Computed values

[PBEsol] trigonal BiCl₆CoTl [P312]: bulk modulus = 20 GPa
[PBEsol] NaLa2TlS4 [P2/m]: bulk modulus = 44 GPa
[PBEsol] tetragonal CdSeTe₂Zn₂ [I4̄m2]: bulk modulus = 51 GPa
[HSE06] tetragonal AgAlGaLiS₄ [I4̄]: bulk modulus = 56 GPa
[PBEsol] tetragonal CsK₂O₄Os [I4̄m2]: bulk modulus = 36 GPa
[MACE-MPA-0 (machine-learned potential)] orthorhombic Ag₂GeMgS₄ [Pmn2₁]: bulk modulus = 51 GPa
[vdW-DF2] tetragonal KLiSe [P4/nmm]: bulk modulus = 25 GPa
[PET-OMat-S (machine-learned potential)] orthorhombic AgAuIn₄Yb₂ [Amm2]: bulk modulus = 71 GPa
[PBEsol] cubic AuCuInY [F4̄3m]: bulk modulus = 103 GPa
[PBEsol] tetragonal MnNi₂Sc₃ [P4/mmm]: bulk modulus = 104 GPa
[EAM (force field)] orthorhombic Co₂Cu₅Pt₂ [Imm2]: bulk modulus = 166 GPa
[PBEsol] rhombohedral Cu₂LaNi [R3m]: bulk modulus = 91 GPa
[PBEsol] tetragonal Ge₂LaNiZn [I4̄m2]: bulk modulus = 106 GPa
[PET-MAD-S 1.6 (machine-learned potential)] monoclinic Ca₂GaPd₆ [C2/m]: bulk modulus = 105 GPa
[PBEsol] In2AlBSb4 [Cm]: bulk modulus = 52 GPa
[SevenNet-0 (machine-learned potential)] VCo3Ni2 [C2/m] (remark: doubtful: it relaxed to a cell whose proportions differ from the given one's by over 8%): bulk modulus = 164 GPa
[SevenNet-0 (machine-learned potential)] hexagonal BCo₆Si₂ [P6̄2m] (remark: doubtful: it relaxed to a cell whose proportions differ from the given one's by over 8%): bulk modulus = 233 GPa
[PET-OMat-S (machine-learned potential)] monoclinic AuBa₂N₂ [C2/c]: bulk modulus = 34 GPa
[SevenNet-l3i5 (machine-learned potential)] CaTcF6 [Fm-3m]: bulk modulus = 63 GPa
[PET-OMAD-S+D3(BJ) (machine-learned potential)] trigonal BiCaMg₂P [P3m1]: bulk modulus = 50 GPa
[GFN1-xTB (tight binding)] monoclinic AsGa₃InP₃ [Pm]: bulk modulus = 69 GPa
[SevenNet-0 (machine-learned potential)] orthorhombic B₂Ga₂Mo₃ [Immm]: bulk modulus = 234 GPa
[MACE-MPA-0 (machine-learned potential)] tetragonal Ag₃GaSr [I4mm] (remark: doubtful: it relaxed to a cell whose proportions differ from the given one's by over 8%): bulk modulus = 45 GPa
[SevenNet-l3i5 (machine-learned potential)] monoclinic CuIrS₃ [C2/m]: bulk modulus = 121 GPa
[PBEsol] tetragonal LaPSc [I4/mmm]: bulk modulus = 74 GPa
[HSE06] MoW5Si2 [P-4m2]: bulk modulus = 302 GPa
[PET-OMat-S (machine-learned potential)] tetragonal Hf₂MoSi₂ [P4/mbm]: bulk modulus = 168 GPa
[r2SCAN] hexagonal NbNi₃ [P6₃/mmc]: bulk modulus = 231 GPa
[PET-MAD-S 1.6 (machine-learned potential)] rhombohedral AlCu₂IrSc₄ [R3̄m]: bulk modulus = 90 GPa
[Stillinger-Weber (force field)] rhombohedral CdHg₄Se₂Te₃ [R3m]: bulk modulus = 46 GPa
[r2SCAN] orthorhombic Cd₂K₂Rb₂SiSn [Amm2]: bulk modulus = 16 GPa
[PBEsol] hexagonal CuGaZr [P6̄m2]: bulk modulus = 135 GPa